Calculated properties

Nb7Mn6 [R-3m], (10-11) surface, 12.6 Å film; PBEsol; work function: 4.16 eV